HSE06 run on Ag3Pd5 in C2/m, C2/m order with 54% unlike pairs (remark: doubtful: it includes the strain energy of another functional's geometry) finished: E_form = -0.08 eV per atom
SevenNet-l3i5 (machine-learned potential) run on In5GaP3Sb3 in Pmm2 finished: bulk modulus B0 = 44 GPa
PET-OMat-S (machine-learned potential) run on Ag2CuSn in P3m1 finished: bulk modulus B0 = 75 GPa
PBEsol run on GaAlPAs in P3m1, +1.5% biaxial strain in the (0001) plane finished: lattice parameter a = 3.981 Å, c-axis length = 6.414 Å, theoretical density = 3.822 g/cc, average nearest-neighbor distance = 2.401 Å, shortest Al nearest-neighbour distance = 2.409 Å, longest Al–neighbour distance in the first coordination sphere = 2.471 Å
HSE06 run on Ga2Se2Te in I41md, (100) biaxial strain, ε = +0.5% (remark: doubtful) finished: electron effective mass m* = 0.19 m0
HSE06+BSE run on RbLi2BrCl2 in Immm finished: ground-state direct-exciton binding energy = 0.886 eV, lowest bright exciton energy = 5.240 eV, real part of the complex refractive index at 589 nm with excitonic effects = 1.828
PBEsol run on Mg2CrTaN4 in P2/m, uniaxially strained by -0.75% along [100] finished: magnetic moment per atom = 0.00 μ_B/atom
r2SCAN run on HgPbZnCdS4 in Cm finished: calculated minimum direct band gap = 1.720 eV
BEEF-vdW run on TiRu4Al3 in Cmcm (remark: doubtful: it includes the strain energy of another functional's geometry) finished: E_form = -0.73 eV per atom
PBEsol run on Ag3Au3In2 in C2, (001) biaxial strain, ε = +2% (remark: doubtful) finished: density of states within about 0.4 eV of the Fermi energy = 0.312 states/eV per atom, strain energy = 3.774 meV per atom
HSE06 run on K2CaSnSe4 in P2/m finished: calculated minimum direct band gap = 0.802 eV
r2SCAN run on MnCo2Al in Fm-3m, +1.6% biaxial strain in the (110) plane finished: magnetic moment per atom = 1.03 μ_B/atom; vs measured: unstrained MnCo2Al (Fm-3m): saturation moment per atom = 1.01 μB (bulk)